tetragonal thallium indium ditelluride (I4/mcm) by the RPA on a reaction (on r2SCAN's orbitals, with some energies from r2SCAN+rVV10) (remark: with the correction of another form of a product) → RPA energy release (−ΔE) for the O2 uptake reaction 4.46 eV per molecule
RhAs2 (rhodium diarsenide) (P21/c) by the RPA on a reaction (on r2SCAN's orbitals) → RPA energy release (−ΔE) for the O2 uptake reaction 3.58 eV per molecule
wurtzite MgSe (P63mc), reaction: uptake_O2 by the RPA on a reaction (on r2SCAN's orbitals) → RPA energy release (−ΔE) for the O2 uptake reaction 6.55 eV per molecule